Computed values

| Compound | Symmetry | Case | Functional | Remark | Result | measured |
|---|---|---|---|---|---|---|
| bcc indium | - | (110) slab, 13.1 Å thick film | GGA-PBEsol | - | surface energy σ 0.46 J m-2 | In (I4/mmm): mean surface energy = 0.6 J/m² |
| WSSe | P-3m1 | 2D sheet, 3 layers thick | GGA-PBE | doubtful | ionization potential 5.20 eV | - |
| PdNi | Pmmn | (001) slab, 21.6 Å thick film | GGA-PBE | - | average DOS within approximately ±0.2 eV of the Fermi level 1.662 states/eV per atom; spin polarization near E_F -80.98 %; maximum site-projected spin moment 0.865 μ_B | - |
| ordered Sr0.5Ca0.5Cl2 | R-3m | - | MACE-MPA-0 (machine-learned potential) | - | bulk modulus B 39 GPa | - |